DFT results

Q: What does r²SCAN give for La2AuAl [P4/mmm, tetragonal]?
A: The second-order elastic constant C11 is 82.0 GPa, the second-order elastic constant C12 is 39.0 GPa, the second-order elastic constant C13 is 52.2 GPa, the second-order elastic constant C33 is 88.6 GPa, the second-order elastic constant C44 is 27.1 GPa and the second-order elastic constant C66 is 36.1 GPa.

Q: What does r²SCAN give for Zr2NiRh [Amm2, orthorhombic]?
A: The second-order elastic constant C44 is 19.2 GPa, the second-order elastic constant C55 is 52.4 GPa and the second-order elastic constant C66 is 66.1 GPa.

Task: estimate the r²SCAN result for BaZnIn2Sn [I4mm, tetragonal].
Answer: second-order elastic constant C11 70.6 GPa, second-order elastic constant C12 30.2 GPa, second-order elastic constant C13 28.3 GPa, second-order elastic constant C33 80.9 GPa, second-order elastic constant C44 28.7 GPa and second-order elastic constant C66 27.2 GPa

Q: What does r²SCAN give for Sr3Ag4Zn4 [Immm, orthorhombic]?
A: The second-order elastic constant C11 is 54.9 GPa, the second-order elastic constant C12 is 30.1 GPa, the second-order elastic constant C13 is 40.3 GPa, the second-order elastic constant C22 is 72.0 GPa, the second-order elastic constant C23 is 49.0 GPa and the second-order elastic constant C33 is 76.0 GPa.